| Crystal | System | Theory | Remark | Stable charge with the Fermi level at the VBM of amorphous InGaZn4O7 [e] |
|---|---|---|---|---|
| O-site N near the a-HfO2/a-InGaZn4O7 interface | in the amorphous InGaZn4O7, 6.7 Å away from interface 1 | r²SCAN | one site in one model; shallow levels aren't counted; includes a wider rearrangement of the stack; a more oxidized form may be more stable; its depth differs with its charge | 5 |